Calculated properties

Within r2SCAN, epsilon-Mn₄N is found to have a ρ of 6.20 g cm⁻³, an energy relative to the most stable decomposition products of -17 meV per atom, an atomisation energy per atom of 3.85 eV atom⁻¹ and a total DOS at the Fermi energy of 0.44 per eV per atom. When it is measured, the density is 6.76 g/cm³ (X-ray). Al2 Ga1 Mn1 (I4/mmm) was studied in r2SCAN, where its ρ equals 5.07 g cm⁻³, its energy relative to the most stable decomposition products equals 23 meV per atom, its atomisation energy per atom equals 3.49 eV atom⁻¹ and its total DOS at the Fermi energy equals 0.33 per eV per atom. O20 Sr1 V8 (P1) was studied in r2SCAN+U, where its ρ equals 3.40 g cm⁻³ and its energy relative to the most stable decomposition products equals 14 meV per atom. wurtzite-derived MgGeN₂ was studied in r2SCAN, where its ρ equals 4.42 g cm⁻³, its energy relative to the most stable decomposition products equals -255 meV per atom and its atomisation energy per atom equals 4.53 eV atom⁻¹. In the lab, it shows a density of 4.41 g/cm³ (X-ray density, X-ray powder diffraction). Within r2SCAN, Gd3 O6 Y1 (R3̄) is found to have a ρ of 7.00 g cm⁻³, an energy relative to the most stable decomposition products of 15 meV per atom and an atomisation energy per atom of 7.07 eV atom⁻¹. DyUN2 (R-3m) was studied in r2SCAN, where its ρ equals 12.09 g cm⁻³, its energy relative to the most stable decomposition products equals 12 meV per atom and its total DOS at the Fermi energy equals 0.38 per eV per atom. Within r2SCAN, Ag1 F5 Ga1 Li1 (C2/c) is found to have a ρ of 4.61 g cm⁻³, an energy relative to the most stable decomposition products of 7 meV per atom and an atomisation energy per atom of 4.02 eV atom⁻¹. Pd5Se4 (P21/c) was studied in r2SCAN, where its ρ equals 8.32 g cm⁻³, its energy relative to the most stable decomposition products equals 31 meV per atom, its atomisation energy per atom equals 3.73 eV atom⁻¹ and its total DOS at the Fermi energy equals 0.39 per eV per atom. Cu1 F2 Li1 (R3̄m) was studied in r2SCAN, where its ρ equals 4.35 g cm⁻³, its energy relative to the most stable decomposition products equals 51 meV per atom and its atomisation energy per atom equals 4.03 eV atom⁻¹. Within PBEsol, Sb3 Sn3 Ti10 (P6̄2m) is found to have a ρ of 6.76 g cm⁻³, an energy relative to the most stable decomposition products of 16 meV per atom and a total DOS at the Fermi energy of 1.00 per eV per atom. Within r2SCAN, Al3 Mn4 Ti2 (P3̄m1) is found to have a ρ of 5.14 g cm⁻³, an energy relative to the most stable decomposition products of 23 meV per atom, an atomisation energy per atom of 3.98 eV atom⁻¹ and a total DOS at the Fermi energy of 0.47 per eV per atom. Ba1 O6 Sr5 (C2/m) was studied in r2SCAN, where its ρ equals 5.20 g cm⁻³, its energy relative to the most stable decomposition products equals 16 meV per atom and its atomisation energy per atom equals 5.26 eV atom⁻¹. F6 Mg1 Ti1 (R3̄) was studied in SCAN, where its ρ equals 3.00 g cm⁻³. Fe1 N1 (F4̄3m) was studied in r2SCAN+rVV10, where its ρ equals 5.35 g cm⁻³, its energy relative to the most stable decomposition products equals -118 meV per atom and its atomisation energy per atom equals 5.05 eV atom⁻¹. LaVGe3 (P63/mmc) was studied in PBEsol, where its ρ equals 7.23 g cm⁻³, its energy relative to the most stable decomposition products equals -41 meV per atom and its total DOS at the Fermi energy equals 0.43 per eV per atom. La3Co2Ga3 (C2/m) was studied in r2SCAN, where its ρ equals 7.06 g cm⁻³, its energy relative to the most stable decomposition products equals 60 meV per atom, its atomisation energy per atom equals 4.18 eV atom⁻¹ and its total DOS at the Fermi energy equals 0.50 per eV per atom. alpha-B was studied in r2SCAN+rVV10, where its ρ equals 2.49 g cm⁻³, its energy relative to the most stable decomposition products equals 0 meV per atom and its atomisation energy per atom equals 6.30 eV atom⁻¹. Measurements on B (amorphous) find a density of 2.3 g/cm³ (298 to 300 K). Measurements on B (phase not stated) find a cohesive energy of 590 kJ/mol (standard atomisation enthalpy). Within r2SCAN, Ge3 Li1 Sb1 Te5 (R3m) is found to have a ρ of 5.82 g cm⁻³, an energy relative to the most stable decomposition products of 50 meV per atom and an atomisation energy per atom of 2.92 eV atom⁻¹. Within optB86b-vdW, β-AuSe (C2/m) is found to have a ρ of 9.89 g cm⁻³, an energy relative to the most stable decomposition products of -24 meV per atom and a total DOS at the Fermi energy of 0.13 per eV per atom. Au1 Ca4 Ga3 (Pmm2) was studied in PBEsol, where its ρ equals 4.70 g cm⁻³, its energy relative to the most stable decomposition products equals 23 meV per atom and its total DOS at the Fermi energy equals 0.67 per eV per atom. B1 Be2 F1 O3 (R3̄c) was studied in r2SCAN, where its ρ equals 2.24 g cm⁻³, its energy relative to the most stable decomposition products equals -54 meV per atom and its atomisation energy per atom equals 6.32 eV atom⁻¹. Within r2SCAN, La1 Mn1 Si1 (P4/nmm) (spin-unpolarized) is found to have a ρ of 6.09 g cm⁻³, an atomisation energy per atom of 4.25 eV atom⁻¹ and a total DOS at the Fermi energy of 0.815 per eV per atom. O9 Sc4 V2 (P3̄c1) was studied in r2SCAN+U, where its ρ equals 4.21 g cm⁻³ and its energy relative to the most stable decomposition products equals 48 meV per atom. HfNiAl (P-62m) was studied in r2SCAN, where its ρ equals 9.48 g cm⁻³, its energy relative to the most stable decomposition products equals -66 meV per atom, its atomisation energy per atom equals 5.54 eV atom⁻¹ and its total DOS at the Fermi energy equals 0.33 per eV per atom.